Calculated properties

r²SCAN gives a substrate-free layer, 2.34 nm thick, parallel to the (010) plane of nickel monosilicide (space group Pnma) (14 atomic layers thick, [001] transport direction, T = 300 K) (remark: not checked against measurements) a width-normalized ballistic conductance of 12.5 G₀/nm, a ballistic conductance per unit cross-sectional area of 0.416 ×10¹⁵ S/m², a ballistic conductance per unit area relative to bulk of 0.827 and a bulk-normalized conductivity (CRTA, same τ as bulk) of 0.587.
RPBE on rescaled r2SCAN geometries predicts that a free-standing 1.24 nm thick (111) film of NiSi2 (space group Fm-3m) (12 atomic layers, both faces Si-terminated and cut 0.78 Å above the next Ni layer, with 8 F atoms/nm² adsorbed in an ordered layer on the top face, 300 K, current along [1-21]) (remark: not checked against measurements) has a width-normalized ballistic conductance of 7.25 G₀/nm, a ballistic conductance per unit cross-sectional area of 0.444 ×10¹⁵ S/m², a ballistic conductance per unit area relative to bulk of 0.716, a bulk-normalized conductivity (CRTA, same τ as bulk) of 0.622 and a ballistic conductance normalized to the clean-film value in the same crystallographic direction of 0.805.
RPBE on rescaled r2SCAN geometries gives a free-standing 1.1 nm thick (111) film of Rh (space group Fm-3m) (5 atomic layers, 300 K, current along [10-1]) (remark: not checked against measurements; functionals differ widely on its moments) a ballistic electrical conductance per unit width with a rigid -0.2 eV shift of the Fermi level of 27.4 G₀/nm, a ballistic electrical conductance per unit width with a rigid -0.1 eV shift of the Fermi level of 26.2 G₀/nm, a ballistic electrical conductance per unit width with a rigid +0.1 eV shift of the Fermi level of 25.3 G₀/nm and a ballistic electrical conductance per unit width with a rigid +0.2 eV shift of the Fermi level of 25.1 G₀/nm.
r²SCAN predicts that a free-standing 1.78 nm thick (111) film of Ir (space group Fm-3m) (8 atomic layers, 300 K, current along [1-21]) (remark: not checked against measurements) has a ballistic electrical conductance per unit width with a rigid -0.2 eV shift of the Fermi level of 41.0 G₀/nm, a ballistic electrical conductance per unit width with a rigid -0.1 eV shift of the Fermi level of 39.9 G₀/nm, a ballistic electrical conductance per unit width with a rigid +0.1 eV shift of the Fermi level of 37.5 G₀/nm and a ballistic electrical conductance per unit width with a rigid +0.2 eV shift of the Fermi level of 36.5 G₀/nm.
RPBE on rescaled r2SCAN geometries predicts that a substrate-free layer, 4.1 nm thick, parallel to the (0001) plane of osmium (space group P6₃/mmc) (19 atomic layers thick, [11̄00] transport direction, T = 300 K) (remark: not checked against measurements; a lower magnetic state may have been missed) has a width-normalized ballistic conductance of 62.2 G₀/nm, a ballistic conductance per unit cross-sectional area of 1.16 ×10¹⁵ S/m², a ballistic conductance per unit area relative to bulk of 1.04 and a bulk-normalized conductivity (CRTA, same τ as bulk) of 0.967.
RPBE on rescaled r2SCAN geometries gives a substrate-free layer, 0.72 nm thick, parallel to the (100) plane of nickel monoaluminide (space group Pm3̄m) (conduction along [010] at 300 K, 5 layers of atoms, each face ending in aluminum) (remark: not checked against measurements; a slightly lower magnetic state may exist) a ballistic electrical conductance per unit width with a rigid -0.2 eV shift of the Fermi level of 9.11 G₀/nm, a ballistic electrical conductance per unit width with a rigid -0.1 eV shift of the Fermi level of 10.5 G₀/nm, a ballistic electrical conductance per unit width with a rigid +0.1 eV shift of the Fermi level of 12.5 G₀/nm and a ballistic electrical conductance per unit width with a rigid +0.2 eV shift of the Fermi level of 12.7 G₀/nm.
r2SCAN on rescaled PBEsol geometries gives a substrate-free layer, 0.69 nm thick, parallel to the (110) plane of platinum (space group Fm3̄m) (5 atomic layers thick, [001] transport direction, T = 300 K) (remark: not checked against measurements) a width-normalized ballistic conductance of 16.1 G₀/nm, a ballistic conductance per unit cross-sectional area of 1.79 ×10¹⁵ S/m², a ballistic conductance per unit area relative to bulk of 0.865 and a bulk-normalized conductivity (CRTA, same τ as bulk) of 0.663.
RPBE on rescaled r2SCAN geometries predicts that a substrate-free layer, 1.12 nm thick, parallel to the (101̄0) plane of molybdenum monophosphide (space group P6̄m2) (8 atomic layers thick, inequivalent surfaces, P termination on top, current in the [0001] direction at 300 K) (remark: not checked against measurements) has a width-normalized ballistic conductance of 8.44 G₀/nm, a ballistic conductance per unit cross-sectional area of 0.580 ×10¹⁵ S/m², a ballistic conductance per unit area relative to bulk of 0.787 and a bulk-normalized conductivity (CRTA, same τ as bulk) of 0.426.
RPBE on rescaled r2SCAN geometries gives a substrate-free layer, 2.99 nm thick, parallel to the (111) plane of aluminium (space group Fm3̄m) (13 atomic layers thick, [12̄1] transport direction, T = 300 K) (remark: not checked against measurements) a width-normalized ballistic conductance of 45.8 G₀/nm, a ballistic conductance per unit cross-sectional area of 1.16 ×10¹⁵ S/m², a ballistic conductance per unit area relative to bulk of 0.784 and a bulk-normalized conductivity (CRTA, same τ as bulk) of 0.665.
PBEsol + non-self-consistent spin-orbit coupling on rescaled r2SCAN geometries predicts that a free-standing 1.75 nm thick (110) film of Au (space group Fm-3m) (12 atomic layers, 300 K, current along [1-10]) (remark: not checked against measurements) has a width-normalized ballistic conductance of 21.4 G₀/nm, a ballistic conductance per unit cross-sectional area of 0.959 ×10¹⁵ S/m², a ballistic conductance per unit area relative to bulk of 1.05 and a bulk-normalized conductivity (CRTA, same τ as bulk) of 0.959.
PBEsol + non-self-consistent spin-orbit coupling on rescaled r2SCAN geometries predicts that a substrate-free layer, 0.43 nm thick, parallel to the (100) plane of dimolybdenum nitride (space group I4₁/amd) (2 atomic layers thick, [010] transport direction, T = 300 K) (remark: not checked against measurements) has a ballistic electrical conductance per unit width with a rigid -0.2 eV shift of the Fermi level of 4.69 G₀/nm, a ballistic electrical conductance per unit width with a rigid -0.1 eV shift of the Fermi level of 6.01 G₀/nm, a ballistic electrical conductance per unit width with a rigid +0.1 eV shift of the Fermi level of 5.14 G₀/nm and a ballistic electrical conductance per unit width with a rigid +0.2 eV shift of the Fermi level of 5.22 G₀/nm.
RPBE on rescaled r2SCAN geometries predicts that a substrate-free layer, 0.59 nm thick, parallel to the (101) plane of moly disilicide (space group I4/mmm) (atomic layers: 6, termination: Si on Mo (both surfaces), as-cut outer layer spacing: 0.99 Å, adsorbate: Cl (ordered, top surface), coverage: 7.4 atoms/nm², temperature: 300 K, current direction: [010]) (remark: not checked against measurements; the adsorbed atoms are so close that they probably repel and overlap) has a ballistic electrical conductance per unit width with a rigid -0.2 eV shift of the Fermi level of 3.20 G₀/nm, a ballistic electrical conductance per unit width with a rigid -0.1 eV shift of the Fermi level of 3.13 G₀/nm, a ballistic electrical conductance per unit width with a rigid +0.1 eV shift of the Fermi level of 3.03 G₀/nm and a ballistic electrical conductance per unit width with a rigid +0.2 eV shift of the Fermi level of 3.27 G₀/nm.
r²SCAN gives a substrate-free layer, 0.7 nm thick, parallel to the (110) plane of elemental tantalum (space group Im3̄m) (3 atomic layers thick, [001] transport direction, T = 300 K) (remark: not checked against measurements) a width-normalized ballistic conductance of 16.6 G₀/nm, a ballistic conductance per unit cross-sectional area of 1.83 ×10¹⁵ S/m², a ballistic conductance per unit area relative to bulk of 1.04 and a bulk-normalized conductivity (CRTA, same τ as bulk) of 0.998.
PBEsol + non-self-consistent spin-orbit coupling on rescaled r2SCAN geometries gives a substrate-free layer, 0.78 nm thick, parallel to the (001) plane of tungsten silicide (space group I4/mmm) (6 atomic planes, Si termination top and bottom, bulk-truncated d12(Si–W) = 1.29 Å, 300 K, I ∥ [010]) (remark: not checked against measurements) a width-normalized ballistic conductance of 6.13 G₀/nm, a ballistic conductance per unit cross-sectional area of 0.609 ×10¹⁵ S/m², a ballistic conductance per unit area relative to bulk of 4.65 and a bulk-normalized conductivity (CRTA, same τ as bulk) of 2.61.
r²SCAN gives a substrate-free layer, 1.18 nm thick, parallel to the (001) plane of niobium monoarsenide (space group I4₁md) (asymmetric slab of 8 atomic layers, ordered F adlayer (8.3 atoms/nm²) on the Nb-terminated top surface, 300 K, transport along the lower-conductivity in-plane <100> direction) (remark: not checked against measurements) a width-normalized ballistic conductance of 3.30 G₀/nm, a ballistic conductance per unit cross-sectional area of 0.217 ×10¹⁵ S/m², a ballistic conductance per unit area relative to bulk of 4.30 and a bulk-normalized conductivity (CRTA, same τ as bulk) of 2.73.
PBEsol on rescaled r2SCAN geometries gives a free-standing 0.48 nm thick (100) film of W (space group Im-3m) (3 atomic layers, 300 K, current along [001]) (remark: not checked against measurements; functionals differ widely on its moments) a width-normalized ballistic conductance of 12.5 G₀/nm, a ballistic conductance per unit cross-sectional area of 2.04 ×10¹⁵ S/m², a ballistic conductance per unit area relative to bulk of 2.06, a bulk-normalized conductivity (CRTA, same τ as bulk) of 1.30 and a percentage of ballistic conductance carried by majority-spin electrons of 51 %.